DFT results

We ran PBEsol on Pt4GeSi3 (space group Pm, no. 6) (-1.5% [010] uniaxial strain) and found that its cell length a is 5.663 angstrom, its b-axis lattice constant is 3.569 angstrom, its lattice constant c is 6.004 angstrom, its volumetric mass density is 12.82 g cm⁻³, its mean NN distance is 2.434 angstrom and its min. Ge–1NN distance is 2.506 angstrom. We ran PBE on Co3FeErB (space group P6/mmm, no. 191) and found that its cell length a is 5.020 angstrom and its lattice constant c is 6.781 angstrom. When BiSnSbTe4 (space group I-4m2, no. 119) is calculated with PBEsol, the cell length a is 6.171 angstrom, the lattice constant c is 12.35 angstrom, the volumetric mass density is 6.779 g cm⁻³ and the mean NN distance is 3.070 angstrom. We ran PBEsol on Ti2ZrHfSi4 (space group Pm, no. 6) and found that its cell length a is 5.121 angstrom, its b-axis lattice constant is 3.699 angstrom, its lattice constant c is 6.710 angstrom, its volumetric mass density is 6.240 g cm⁻³, its mean NN distance is 2.524 angstrom and its conventional unit-cell parameter β is 90.08 degrees. We ran r2SCAN on CrMoW2C4 (space group Pmm2, no. 25) (Pmm2 atomic arrangement with 22% mixed pairs) and found that its cell length a is 2.881 angstrom, its b-axis lattice constant is 5.559 angstrom, its lattice constant c is 4.973 angstrom, its volumetric mass density is 11.76 g cm⁻³ and its mean NN distance is 2.140 angstrom. When NiPtGeSi (space group Pm, no. 6) (ε_biax = -2.4% in the (001) plane) is calculated with PBE, the cell length a is 5.345 angstrom, the b-axis lattice constant is 3.469 angstrom, the lattice constant c is 6.162 angstrom, the volumetric mass density is 10.30 g cm⁻³, the mean NN distance is 2.375 angstrom and the min. Pt–1NN distance is 2.438 angstrom. When CsBrF (space group I4/mmm, no. 139) (ε_biax = -1.5% in the (001) plane) is calculated with PBEsol, the cell length a is 4.214 angstrom, the lattice constant c is 19.74 angstrom, the volumetric mass density is 4.392 g cm⁻³, the mean NN distance is 2.581 angstrom, the min. F–1NN distance is 2.431 angstrom and the d_max from F to its first coordination shell is 2.431 angstrom. When Cd4CuAs3 (space group P-6m2, no. 187) is calculated with PBEsol, the cell length a is 4.707 angstrom, the lattice constant c is 8.792 angstrom, the volumetric mass density is 7.263 g cm⁻³ and the mean NN distance is 2.728 angstrom. In the lab, unstrained TiFeO3 (ilmenite, R-3) shows a = 5.09, c = 14.07 Å and a density of 4.7 g/cm³ (from specific gravity). We ran PBE on ilmenite TiFeO3 (space group R-3) (+2% biaxial strain in the (0001) plane) and found that its cell length a is 5.192 angstrom, its lattice constant c is 13.82 angstrom, its volumetric mass density is 4.685 g cm⁻³, its mean NN distance is 1.956 angstrom, its min. Ti–1NN distance is 1.925 angstrom and its d_max from Ti to its first coordination shell is 2.110 angstrom. We ran PBEsol on Al2ScGaO6 (space group R3, no. 146) (ε_biax = -2% in the (0001) plane) and found that its cell length a is 4.879 angstrom, its lattice constant c is 13.44 angstrom, its volumetric mass density is 4.758 g cm⁻³, its mean NN distance is 1.879 angstrom, its min. Al–1NN distance is 1.848 angstrom and its d_max from Al to its first coordination shell is 1.963 angstrom. When AlB5N6 (space group R32) is calculated with PBE+D3(BJ), the cell length a is 4.529 angstrom, the lattice constant c is 19.09 angstrom, the volumetric mass density is 2.425 g cm⁻³ and the mean NN distance is 1.487 angstrom. We ran PBE on GeSi2N4 (space group Pm, no. 6) (ε_biax = -2.25% in the (010) plane) and found that its cell length a is 7.610 angstrom, its b-axis lattice constant is 3.015 angstrom, its lattice constant c is 7.639 angstrom, its volumetric mass density is 4.030 g cm⁻³, its mean NN distance is 1.737 angstrom and its min. Ge–1NN distance is 1.808 angstrom. Experimentally, unstrained BaSnF4 (tetragonal, P4/nmm) has a = 4.356, c = 11.289 Å and a density of 5.15 g/cm³ (X-ray density). When BaSnF4 (space group P4/nmm) (+2% uniaxial strain along [110]) is calculated with PBE+D3(BJ), the cell length a is 4.428 angstrom, the lattice constant c is 10.79 angstrom, the volumetric mass density is 5.215 g cm⁻³, the mean NN distance is 2.345 angstrom, the min. F–1NN distance is 2.090 angstrom and the d_max from F to its first coordination shell is 2.642 angstrom. When ScBa2NbO6 (space group P4/mmm) is calculated with r2SCAN, the cell length a is 4.116 angstrom, the lattice constant c is 8.305 angstrom, the volumetric mass density is 6.001 g cm⁻³, the mean NN distance is 2.173 angstrom, the min. Sc–1NN distance is 2.058 angstrom and the d_max from Sc to its first coordination shell is 2.214 angstrom. When Fe2Li2CS (space group P4mm, no. 99) is calculated with PBEsol, the cell length a is 3.506 angstrom, the lattice constant c is 5.384 angstrom, the volumetric mass density is 4.256 g cm⁻³ and the mean NN distance is 2.125 angstrom. When Ti5MnBi2 (space group I4/mcm) is calculated with PBE, the cell length a is 10.67 angstrom and the lattice constant c is 5.312 angstrom. We ran PBE on Al2NiRh (space group P4/mmm, no. 123) (+2.4% [001] uniaxial strain) and found that its cell length a is 2.933 angstrom, its lattice constant c is 6.011 angstrom, its volumetric mass density is 6.924 g cm⁻³, its mean NN distance is 2.544 angstrom, its min. Rh–1NN distance is 2.596 angstrom and its d_max from Rh to its first coordination shell is 2.596 angstrom. When Sb2Sn2O7 (space group Fd-3m) is calculated with PBEsol, the cell length a is 10.52 angstrom, the volumetric mass density is 6.774 g cm⁻³ and the mean NN distance is 2.120 angstrom. We ran PBE on GeSi2O6 (space group C222, no. 21) (-0.8% [100] uniaxial strain) and found that its cell length a is 5.126 angstrom, its b-axis lattice constant is 9.115 angstrom, its lattice constant c is 5.723 angstrom, its volumetric mass density is 2.792 g cm⁻³, its mean NN distance is 1.636 angstrom and its min. Si–1NN distance is 1.619 angstrom. We ran PBE on TiHf2N3 (space group P-3m1, no. 164) (ε_biax = +1.5% in the (0001) plane) and found that its cell length a is 3.207 angstrom, its lattice constant c is 7.567 angstrom, its volumetric mass density is 11.01 g cm⁻³, its mean NN distance is 2.229 angstrom, its min. N–1NN distance is 2.212 angstrom and its d_max from N to its first coordination shell is 2.283 angstrom. When PbCdF4 (space group P4/mmm) is calculated with PBE, the cell length a is 4.027 angstrom, the lattice constant c is 5.822 angstrom, the volumetric mass density is 6.958 g cm⁻³, the mean NN distance is 2.444 angstrom, the min. Cd–1NN distance is 2.422 angstrom and the d_max from Cd to its first coordination shell is 2.422 angstrom. When MnGd2BaO5 (space group P4/mbm, no. 127) is calculated with PBE+U, the cell length a is 6.669 angstrom and the lattice constant c is 6.020 angstrom. When GeSi2 (space group Cm, no. 8) (+1.6% [010] uniaxial strain) is calculated with PBE, the cell length a is 10.90 angstrom, the b-axis lattice constant is 3.991 angstrom, the lattice constant c is 12.96 angstrom, the volumetric mass density is 3.035 g cm⁻³, the mean NN distance is 2.383 angstrom and the min. Ge–1NN distance is 2.424 angstrom. In the lab, Cs2WCl6 (Fm-3m) shows a = 10.27 Å (K2PtCl6 type, X-ray powder diffraction). We ran PBE on vacancy-ordered double perovskite cesium hexachlorotungstate(IV) (space group Fm-3m, no. 225) and found that its cell length a is 10.55 angstrom, its volumetric mass density is 3.751 g cm⁻³ and its mean NN distance is 2.690 angstrom.